rev-vdW-DF2 predicts that CF3CHO adsorbed on Ru(0001) has an adsorption-induced change in zero-point energy of 0.03 eV, an adsorbate net charge from Bader charge analysis of -0.77 e, a work function change upon adsorption at one adsorbate per 1.02 nm² of 0.14 eV and a highest adsorbate normal-mode frequency (harmonic approximation) of 2910 1/cm.
transition-state theory on HSE06-D3(BJ)//r2SCAN+rVV10 gives the reaction O-H* + SiHCl3 → O-SiHCl2* + HCl on methylated amorphous SiO2 (a model of SiOCH), with 2.8 Si-CH3 and 1.4 OH per nm² (1.45 nm² cell, gas at 10 Pa) (remark: not checked against measurements; one patch of a glass that a learned potential made; the slab may have a lower form) a −kB d ln k_des/d(1/T) of the gaseous product at 250 °C of 0.18 eV and a log10[k_des(product) (s⁻¹)] at 250 °C of 12.3.
DFT (r2SCAN) gives a Zn atom (neighbours O at 1.90, 1.99 and 2.12 Å; nearest metal In at 2.96 Å; 2.27 Å from the defect) at an O vacancy (charge +1; the missing O was bonded to 1 In and 3 Zn; nearest metals In at 1.9 Å, Zn at 2.3 Å, Zn at 2.3 Å, Zn at 2.5 Å and Ga at 3.8 Å) in a-InGaZnO4 at a low density of 5.24 g/cm³ (remark: a learned potential made the glass; this form is never the stable one in HSE06) a s-projected atomic spin population (PAW sphere) of 0.022 electrons, a p contribution to the atom's net spin in its projector augmented-wave (PAW) sphere of 0.015 electrons and a d component of the site-projected spin magnetisation (PAW sphere) of 0.012 electrons.
r2SCAN with HSE06 band edges gives P on O's site in HfO2 (Pca21) (on the 4a site with 3 Hf + 1 O neighbours at a mean 2.21 Å) (remark: the host's gap may be too narrow; this method missed its lab check) an ε(3+/+) − Ev of 2.75 eV and an Ec − ε(3+/+) of 3.33 eV.
r2SCAN+rVV10 gives the reaction SiH2Cl2(g) → SiHCl2* + H* (dissociative adsorption; SiHCl2 goes to the Si adatom and H to the Si rest atom) at an adatom and the nearest rest atom (bare Si and bare Si) on clean adatom-covered Si(111)-(2×2) surface (cell cross-section 1.54 nm² parallel to the surface) a new Si-Si bond length in the product of 2.34 Å and a d(H-Si) of the new bond, product of 1.49 Å.
r2SCAN on PBEsol geometries predicts that randomly distributed N interstitials in Mo (Im-3m) (concentration of 12.0 per 100 host sites) has an approximate Mo share of the projected DOS at the Fermi level of 99 % and an approximate N share of the projected DOS at the Fermi level of 1 %.